Computed values

When the band of the Si-O stretch of O bonded to Ru and Si (mixed with the Si-O stretch of OH bonded to Si; the lower in wavenumber of 2 such; one mode per cell) at the reacting site after the step O-H* + O-Ru(C5H5)* → (O)2Ru* + CpH (earlier: RuCp2 binds at O-H and loses Cp as CpH) on amorphous SiO2 with 4.1 OH/nm² (simulation cell of 1.5 nm²) is calculated with rev-vdW-DF2 (remark: not checked against measurements; one small patch, and a learned potential made the glass; the product may have lower forms), the absolute IR intensity A per cell (E-field perpendicular to the surface) is 29 km/mol.
We ran PBEsol on the band of the antisymmetric deformation of CH3 bonded to N (the lower in wavenumber of 2 such; 2 modes per cell) at the reacting site before the step NMe2* → MeN=CH2* + H* (earlier: NMe2 is adsorbed alone) on pristine Mo(110) (simulation cell of 1.1 nm²) (remark: not checked against measurements) and found that its absolute IR intensity A per cell (E-field perpendicular to the surface) is 0.0 km/mol.